First-principles data

r²SCAN+rVV10 gives Ir/Cu(110) (single adatom, 3% biaxial tensile strain) (remark: the adatom is metastable, as it's lower once it enters or rearranges the surface) an energy change on swapping places with a surface atom of -0.701 eV.
r²SCAN+rVV10 predicts that a single Ru adatom on a pseudomorphic two-layer Cu film on Ru(0001) (remark: the adatom is metastable, as it's lower once it enters or rearranges the surface; the added element's arrangement is assumed) has an energy change on swapping places with a surface atom of -0.684 eV.
r²SCAN+rVV10 gives a single Mo adatom on Mo(110) with Si in a quarter of its top layer (remark: the added element's arrangement is assumed) an energy change on swapping places with a surface atom of -1.000 eV.
r²SCAN+rVV10 gives a single W adatom on W(110) with Ni in a quarter of its top layer (remark: the added element's arrangement is assumed) an energy change on swapping places with a surface atom of -1.477 eV.
DFT (PBEsol) gives an isolated W adatom on Ta(110) whose top layer contains Co at a fraction of 1/4 (remark: the adatom is metastable, as it's lower once it enters or rearranges the surface; the added element's arrangement is assumed) an energy change on swapping places with a surface atom of -0.876 eV.
RPBE gives an isolated Mo adatom on Co(0001) whose top layer contains Pd at a fraction of 1/4 (remark: functionals disagree on its spin; the added element's arrangement is assumed) an energy change on swapping places with a surface atom of -0.197 eV.
DFT (PBEsol) predicts that a single Rh adatom on a pseudomorphic two-layer Co film on Rh(111) (remark: it's partly embedded in the top layer; the added element's arrangement is assumed) has an energy change on swapping places with a surface atom of -0.138 eV.